Calculated properties

When a (11-20)-oriented surface of Sc₄C₂SbTe (P-6m2) (5.2 Å thick) is calculated with TM (remark: doubtful: it includes the strain energy of another functional's geometry), the surface formation energy is 1.6 J/m2.
We ran vdW-DF on a (11-20)-oriented surface of CdInPSe (R3m) (4.2 Å thick) (remark: doubtful: it includes the strain energy of another functional's geometry) and found that its surface formation energy is 0.4 J/m2.
When a (100)-oriented surface of NbMoGe₄ (C2/m) (12.5 Å thick) is calculated with HSE06 hybrid DFT (remark: doubtful: it includes the strain energy of another functional's geometry), the surface formation energy is 1.5 J/m2.
We ran optPBE-vdW on ordered PbS₀.₂₅Se₀.₅Te₀.₂₅ (P4/mmm) (remark: doubtful: the gap is so narrow that the bands may be inverted) and found that its orientationally averaged effective hole mass (harmonic average) is 0.142 mₑ.
When W3IrPtAl3 (P3) is calculated with GGA-PBEsol, the atomic volume is 15 Å3/atom.
We ran HSE06 hybrid DFT on a (100)-oriented surface of CsCdAs (P4/nmm) (13.8 Å thick) and found that its computed band gap Eg is 0.8 eV.
When a neutral P vacancy in Pa3P4 (I-43d) (28-atom cell, Pa-rich) is calculated with MACE-MPA-0 (machine-learned potential), the formation energy E_f is 0.7 eV.
When MgAg₈Sn₂ (C2/m) is calculated with SevenNet-l3i5 (machine-learned potential), the atomic volume is 19 Å3/atom.